Calculated properties

orthorhombic SSb<sub>2</sub>Te<sub>2</sub> (110) surface in No. 62, Te-terminated, with Te, Sb and Sb beneath, from the bulk band edges | DFT-HSE06 | EA 4.70 eV
fluorite-type cobalt disilicide (111) surface, Si-terminated, with Co beneath | DFT-r2SCAN | isotropic surface stress f (tensile positive) 0.7 N/m
orthorhombic SrB<sub>4</sub>O<sub>7</sub> (strontium tetraborate) in No. 31, (100) facet, B-terminated, with 2 O beneath, from the bulk band edges | DFT-HSE06 | E<sub>vac</sub> − E<sub>VBM</sub> 9.12 eV
orthorhombic Ag<sub>2</sub>Y<sub>3</sub>Zn<sub>9</sub> (100) surface in No. 71, Ag2Y3Zn9-terminated, with Ag2Y3Zn9 beneath | DFT-r2SCAN | workfunction 4.17 eV
Al5As3S3 in Pmm2, N on S's site, site 2h at 0.5 0.34 0.27 | r²SCAN with HSE06 band edges (remark: further charges may be stable) | unpaired electron number in the q = 0 state 1 | unpaired electron number in the q = -1 state 0.00
inverse spinel nickel(II) aluminate (110) surface in No. 91, Al-terminated, with 2 O beneath | r²SCAN+U | height of occupied surface states above the valence-band maximum (VBM) 0.18 eV | depth of empty surface states below the conduction band minimum 1.07 eV | isotropic surface stress f (tensile positive) 1.4 N/m
orthorhombic SrSnO3 in Pnma, Sn on Sr's site | r²SCAN with HSE06 band edges (remark: further charges may be stable) | (2+/0) thermodynamic transition level above the valence band edge 2.42 eV | (2+/0) thermodynamic transition level below the conduction band edge 1.11 eV
ferroelectric orthorhombic hafnium dioxide, In<sub>Hf</sub> | DFT-HSE06 | acceptor ionization energy (0/1-) 0.61 eV | (0/1-) thermodynamic transition level below the conduction band edge 5.48 eV
rutile tin(IV) oxide in No. 136, Ru<sub>Sn</sub> | r²SCAN with HSE06 band edges | emission FWHM at 300 K for hole capture in charge state 0 0.52 eV
cubic GdRh<sub>2</sub> (111) surface in No. 227, terminated by a half-occupied layer of Gd, with 3 Rh beneath | DFT-r2SCAN | workfunction 3.00 eV
Ge2TeSe in R3m, F on Se's site | r²SCAN+rVV10 with HSE06 band edges | unpaired electron number in the q = +1 state 0.00 | unpaired electron number in the q = 0 state 1 | unpaired electron number in the q = -1 state 0.00
four-layer hexagonal barium ruthenium trioxide (10-11) surface, terminated by 2 O, with Ru beneath and, on the other side, Ru-terminated, with O beneath | DFT-r2SCAN | mean E<sub>surf</sub> 1.20 J/m² | mean tensile surface stress τ (in-plane average) 0.7 N/m
SrCaO2 in I41/amd, Gd on Ca's site | DFT-HSE06 (remark: further charges may be stable; 4f levels left out) | (1+/0) thermodynamic transition level above the valence band edge 5.00 eV | donor ionization energy (1+/0) 0.02 eV
orthorhombic Gd<sub>2</sub>O<sub>5</sub>Ti | DFT-r2SCAN | magnetic moment 0.00 μB per atom
hexagonal yttrium oxide sulfide, S<sub>O</sub> | r²SCAN with HSE06 band edges | (1+/0) thermodynamic transition level above the valence band edge 0.59 eV | donor ionization energy (1+/0) 3.55 eV | acceptor ionization energy (0/1-) 4.00 eV | (0/1-) thermodynamic transition level below the conduction band edge 0.14 eV
orthorhombic Ba<sub>3</sub>S<sub>2</sub>Se<sub>5</sub>Th in No. 44, O<sub>S</sub> | r²SCAN+rVV10 with HSE06 band edges (remark: further charges may be stable) | unpaired electron number in the q = +1 state 1 | unpaired electron number in the q = 0 state 0.00
ZnO (zinc monoxide), H<sub>i</sub>-Vac<sub>O</sub> associate | DFT-HSE06 (remark: the atom fills the vacancy) | E<sub>bind</sub> for Vac<sub>O</sub><sup>×</sup> + H<sub>i</sub><sup>•</sup> -> (Vac<sub>O</sub>-H<sub>i</sub>)<sup>•</sup> (isolated defects minus complex) 0.85 eV
beta-gallia, Zn<sub>Ga</sub>-Cl<sub>O</sub> associate | DFT-r2SCAN | minimum computed energy of the pair at 3.3 Å relative to the pair at its shortest separation (total charge 0) 0.65 eV | minimum computed energy of the pair at 3.55 Å relative to the pair at its shortest separation (total charge 0) 0.62 eV | minimum computed energy of the pair at 4.29 Å relative to the pair at its shortest separation (total charge 0) 0.65 eV | minimum computed energy of the pair at 4.49 Å relative to the pair at its shortest separation (total charge 0) 0.70 eV
monoclinic HfZrO<sub>4</sub> (hafnium zirconate) in No. 7, H<sub>i</sub>-Sr<sub>Hf</sub> associate, alloy with ordered site occupancy | DFT-r2SCAN | metastable acceptor ionization energy (0/1-) 0.26 eV | metastable (2-/3-) thermodynamic transition level above the valence band edge 1.80 eV
cubic CoU (100) surface in No. 199, Co-terminated, with U beneath | DFT-r2SCAN | specific surface energy 2.41 J/m²
monoclinic Cu<sub>2</sub>HfSe<sub>3</sub> in No. 12, Nb<sub>Hf</sub> | r²SCAN with HSE06 band edges | (1+/0) thermodynamic transition level above the valence band edge 0.62 eV | donor ionization energy (1+/0) 0.65 eV
orthorhombic LaScO3 in Pnma, La vacancy | r²SCAN with HSE06 band edges | (2-/3-) thermodynamic transition level above the valence band edge 1.32 eV | (2-/3-) thermodynamic transition level below the conduction band edge 4.53 eV
CaIn2S4 in Cccm, Sn on In's site | r²SCAN with HSE06 band edges | (1+/0) thermodynamic transition level above the valence band edge 2.20 eV | donor ionization energy (1+/0) 0.91 eV | acceptor ionization energy (0/1-) 2.26 eV | (0/1-) thermodynamic transition level below the conduction band edge 0.85 eV
Au2SrSiTe4 in I222, (010) facet, terminated by AuTe2 over SrSi, from the bulk band edges | r²SCAN+rVV10 | EA 4.54 eV